First-principles data

Cr3Co in Pm-3n, +1.6% uniaxial strain along [001] by PET-OMat-S (machine-learned potential) => elastic strain energy 3.018 meV/atom, applied uniaxial stress (σ > 0 for tension) 5.325 GPa
scheelite-type BaO4W in I4_1/a, #88, ε_[001] = -3.6%, uniaxial by PET-OMAD-S (machine-learned potential) => elastic strain energy 3.892 meV/atom, applied uniaxial stress (σ > 0 for tension) -2.064 GPa
ordered Sn0.5Ge0.5Se in C2/m, #12, ε_[0001] = +2%, uniaxial by PET-MAD-S 1.6 (machine-learned potential) => elastic strain energy 1.744 meV/atom, applied uniaxial stress (σ > 0 for tension) 1.117 GPa
F6LiTiTl in P312, #149, +3% equibiaxial strain in (0001) by SevenNet-0 (machine-learned potential) => elastic strain energy 4.125 meV/atom, average in-plane stress (tensile positive) 1.261 GPa
CoFe2Ni3Pt2 in Pmmm, #47, ε = -2.25% along [100], all other strain components zero by MACE-MPA-0 (machine-learned potential) => elastic strain energy 6.591 meV/atom, applied uniaxial stress (σ > 0 for tension) -7.470 GPa
Cr10W in C2/m, #12, +0.5% equibiaxial strain in (010) by PET-MAD-S 1.6 (machine-learned potential) => elastic strain energy 0.779 meV/atom, average in-plane stress (tensile positive) 2.131 GPa
O7P2Si in P6_3/m, #176, +2% equibiaxial strain in (0001) by MACE-MPA-0 (machine-learned potential) => elastic strain energy 4.616 meV/atom, average in-plane stress (tensile positive) 3.101 GPa
α-TeO2 in P41212, +2% uniaxial strain along [001], other dimensions held by DFT-LDA => elastic strain energy 2.005 meV/atom, applied uniaxial stress (σ > 0 for tension) 2.740 GPa
C6N4 in P21/c, +1.6% biaxial strain in the (010) plane by r2SCAN+D3(BJ) => elastic strain energy 0.108 meV/atom, average in-plane stress (tensile positive) 0.261 GPa
AlIn3P2Sb2 in Amm2, #38, ε_[100] = -2%, uniaxial by DFT (PBEsol) => elastic strain energy 2.671 meV/atom, applied uniaxial stress (σ > 0 for tension) -1.501 GPa
Hg5MgS2Te4 in P3m1, #156, +1.2% equibiaxial strain in (0001) by PBEsol+D3 => elastic strain energy 2.263 meV/atom, average in-plane stress (tensile positive) 1.058 GPa
CoHf2Si2 in C2/m, #12, +1.5% equibiaxial strain in (001) by SevenNet-0 (machine-learned potential) => elastic strain energy 5.070 meV/atom, average in-plane stress (tensile positive) 3.372 GPa
MoS2 in P-6m2, #187, -1.5% equibiaxial strain in (0001) by r2SCAN+D3(BJ) => elastic strain energy 7.876 meV/atom, average in-plane stress (tensile positive) -4.484 GPa
W3MoO12 in I4mm, +2% biaxial strain in the (110) plane, other dimensions held by DFT (r2SCAN) => elastic strain energy 10.12 meV/atom, average in-plane stress (tensile positive) 5.900 GPa
BInPSb in P3m1, #156, ε_[1-100] = -2.4%, uniaxial by DFT (r2SCAN) => elastic strain energy 5.538 meV/atom, applied uniaxial stress (σ > 0 for tension) -3.325 GPa
Au4Ti in I4/m, #87, ε_[110] = -1.5%, uniaxial by DFT (PBEsol) => elastic strain energy 1.458 meV/atom, applied uniaxial stress (σ > 0 for tension) -1.634 GPa